DFT results

Calculations on an O atom (neighbours Ga at 1.85 Å (which has 4 O), Ga at 1.88 Å (3 O), Zn at 2.01 Å (5 O); 2.78 Å from the defect) at an O vacancy (charge 0; the missing O was bonded to 1 In, 1 Ga and 1 Zn; nearest metals Ga at 1.4 Å, In at 1.8 Å, Zn at 2.5 Å, In at 3.5 Å and In at 3.5 Å) in a-InGaZnO (In:Ga:Zn = 1:1:4) (broadening width 1 eV, energies corrected to reproduce the experimental peak in ZnO) with r2SCAN with half a core hole (remark: such values missed their lab check; a learned potential made the glass) yield an O K-edge absorption threshold (taken at a cross-section of 0.25 Mb) of 531.75 eV, an absorption-weighted mean photon energy ⟨E⟩ at the O K edge from 528 to 548 eV of 538.95 eV, an E_peak (O K-edge XAS, peak 1 of 2) of 537.0 eV and an O K-edge NEXAFS peak energy (2nd peak out of 2) of 545.2 eV.
With optB88-vdW//r2SCAN+rVV10, we obtain for the reaction HfCp(OMe)3 → Hf(C5H5)(OMe)2* + OMe* (with one of the surface's OH pulled off it and onto the Hf; HfCp(OMe)3 = (cyclopentadienyl)trimethoxohafnium) on hydroxylated monoclinic ZrO2 (-111) surface with a bridging OH density of 4.5 nm⁻² (supercell area of 1.33 nm²) (remark: r2SCAN+rVV10 missed its lab check on barriers) a TS energy relative to separated reactants of -2.16 eV.
With r2SCAN with HSE06 band edges, we obtain for Er replacing Zr (Er_Zr) in ordered Hf0.5Zr0.5O2 [No. 2] (atomically ordered alloy, each species in equilibrium with its pure elemental phase) (remark: the guest's 4f shell is frozen; not checked against measurements) an E_form (EF at midgap) of 0.88 eV and a q minimizing the formation energy E_f(q) at EF = Eg/2 above the VBM of -1 e.
Calculations on substitutional N at the O site in low-density amorphous InGaZnO4 (ρ = 4.75 g/cm³) (oxygen site, original nearest neighbors: Ga 1.81 Å, In 2.05 Å, In 2.21 Å) with DD-PBE0 (remark: a learned potential made the glass; not checked against measurements, and a related check on crystals missed; a single hole may be bound too weakly; one site in one model; may include the glass's own relaxation) yield an Ec − ε(1+/0) of 2.31 eV, an Ec − ε(0/1-) of 1.38 eV, an ε(1+/0) − Ev of 2.01 eV and an ε(0/1-) − Ev of 2.93 eV.
Calculations on a surface Ru atom (bonded to 6 Al and 4 Ru, and to N and Ta of the adsorbate; 0.3 Å above the adsorbate-free surface's top heavy atom; one of 2 alike) beside reacted Ta(NMe2)5 (split into C8H24N4Ta (on Al and Ru), C2H5N (on Al and Ru) and H (on Ru)) on bare, unpassivated (110) RuAl (adsorption density 1.00 nm⁻²) with RPBE ΔSCF on r2SCAN+rVV10 geometries (remark: its lab check passed, but had no case like this; its calibration, in a metal, may not carry over; other products may be lower) yield a BE(Ru 3d5/2) relative to the Fermi edge with single-line experimental calibration of 279.16 eV.
Calculations on dissociative ionization of gaseous Rh(NH2)(OAc)2 by electron impact to give Rh(OAc)2 + NH2⁺ + 2 e⁻ with ωB97M-V//ωB97X-D3(BJ) (remark: not checked against measurements) yield a reaction threshold energy from thermochemistry at 0 K of 12.84 eV.
With r2SCAN-D4/SMD//B3LYP-D4, we obtain for Si–O bond cleavage by H2SO4 in the low-k organosilicate cluster model Si(CH3)(OH)2-OSiH3 in aqueous solution (3 additional explicit water molecules, 1 M preassociated etchant, associative pathway) (remark: this method missed its lab check; the change with temperature is unreliable) a log10 of the Eyring rate constant per bond (s⁻¹) at 80 °C and 1 M preassociated etchant of -0.3 and a log10 of the Eyring rate constant per bond (s⁻¹) at 160 °C and 1 M preassociated etchant of 0.3.
With r2SCAN, we obtain for Y replacing Hf (Y_Hf) in zircon-type hafnium silicate (defect charge of -1) a mean QTAIM charge q(O) of 4 atoms 2.2 Å from the centre of the defect of -1.51 e, a mean QTAIM charge q(O) of 4 atoms 2.4 Å from the centre of the defect of -1.50 e, a mean QTAIM charge q(Si) of 2 atoms 3.0 Å from the centre of the defect of 3.19 e, a mean QTAIM charge q(Hf) of 4 atoms 3.6 Å from the centre of the defect of 2.73 e and a Bader charge of one Si atom 3.7 Å from the defect center of 3.19 e.